DFT results

crystal; space group; case; functional; band gap calculated with the PBEsol functional [eV]; observed
triiron aluminide (Fe3Al); Fm-3m, cubic; compare: structure; PBEsol; 0.00; band gap = 0 eV (metallic, no gap)
Pt7Ca3Si4; C2/m, monoclinic; compare: mixture; PBEsol; 0.00; -
Al18Ni3Co5; Cm, monoclinic; compare: mixture; PBEsol; 0.00; -
In3Se4; R-3m, rhombohedral; compare: mixture; PBEsol; 0.00; In3Se4 (phase not stated): optical gap = 0.55 eV (approximate, self-doped n-type)